First-principles data

| crystal | space group | system | method | remark | effective mass of electrons [m_0] | lab value |
|---|---|---|---|---|---|---|
| Ca4Te3Se | Pm-3m, cubic | - | DFT (r2SCAN) | - | 0.35 | - |
| W2Se3Te | C2/m, monoclinic | free-standing 2D crystal, 1-layer-thick film | r2SCAN+D3(BJ) | - | 0.38 | - |
| Ge8S4Te3Se | Cm, monoclinic | - | GLLB-SC | - | 0.35 | - |
| LaY3Ta2Nb2O16 | C2, monoclinic | - | DFT (r2SCAN) | - | 3.30 | - |
| BPC2 | P2221, orthorhombic | - | DFT (PBEsol) | - | 0.38 | - |
| 3R-WS2 | R3m | - | rev-vdW-DF2 | doubtful | 0.56 | - |
| CdMgCl4 | C2/m | sheet, 5 layers | r2SCAN+D3(BJ)-ATM | - | 0.42 | - |
| AlGa2B3P6 | Cm | - | DFT (PBE) | doubtful | 0.33 | - |
| YInGe2O7 | C2 | - | DFT (LDA) | - | 0.34 | - |
| WSeTe | Pnnm, orthorhombic | free-standing 2D crystal, 1-layer-thick film | rev-vdW-DF2 | doubtful | 0.35 | - |
| La4ZrSi2O12 | R-3, rhombohedral | - | DFT (PBEsol) | doubtful | 2.39 | - |
| Hf2ZrTiN4Br4 | Fmm2, orthorhombic | - | SCAN | doubtful | 0.55 | - |
| LaYAl2O6 | R32 | - | DFT (PBEsol) | - | 1.24 | - |
| Tl4In3GaSe8 | P-42m, tetragonal | - | DFT (r2SCAN) | - | 0.41 | - |
| SnSi2Ge3 | Pmn21, orthorhombic | - | DFT (r2SCAN) | doubtful: the gap is so narrow that the bands may be inverted | 0.28 | - |
| Zn3Cd5S4Se2Te2 | Cm, monoclinic | - | DFT (PBEsol) | doubtful: the gap is so narrow that the bands may be inverted | 0.08 | - |
| YInGa2Al2N6 | Cm | - | DFT (PBEsol) | - | 0.19 | - |
| YGaO3 | R-3c, rhombohedral | - | BLYP | - | 0.49 | - |
| CaCdS2O8 | Amm2, orthorhombic | - | vdW-DF2 | - | 0.52 | - |
| Hf2SnGeO8 | I-4m2 | - | DFT (PBEsol) | - | 0.42 | - |
| In3Al4GaAs8 | Amm2 | - | DFT (LDA) | - | 0.06 | - |
| Y2HfSiO7 | Cm, monoclinic | - | DFT (PBEsol) | - | 0.48 | - |
| Sn5S7Se3 | Cm | - | PBE+D3(BJ) | doubtful | 0.45 | - |
| LiAlSiGeO6 | C2, monoclinic | - | MS2 | - | 0.46 | - |
| BiSbSeTe2 | R3m, rhombohedral | - | r2SCAN+D3(BJ) | - | 0.13 | - |
| cubic perovskite BaTiO3 | - | - | DFT (r2SCAN) | - | 0.64 | BaTiO3 (phase not stated): electron mass 10 m_e (smallest effective mass, slightly oxygen-deficient) |
| InGa4Al3Sb4As4 | Pm | - | r2SCAN+D3(BJ) | doubtful | 0.14 | - |
| Al2AsSb | R3m, rhombohedral | - | DFT (PBEsol) | - | 0.10 | - |
| rhombohedral Bi2Te3 | R-3m, rhombohedral | free-standing 2D crystal, 2 ML | r2SCAN+D3(BJ) | - | 0.10 | - |
| BiScSb2Se2Te4 | Pm, monoclinic | - | WC | - | 0.40 | - |
| HfSn2S6 | - | sheet | DFT (PBEsol) | - | 0.34 | - |
| GaAl4Sb5 | R3m, rhombohedral | - | DFT (PBE) | - | 0.05 | - |